Task: estimate the r²SCAN result for O7Pu2Rb2 [Imma].
Answer: total spin magnetic moment with spin-orbit coupling 2.88 μB per formula unit